Calculated properties

MgGe5 (space group P-62m) was studied in DFT-r2SCAN, where its ΔEf equals 0.37 eV/atom.
Ca2HgZnSe4 (space group R3m) was studied in DFT-r2SCAN, where its ΔEf equals -1.22 eV/atom.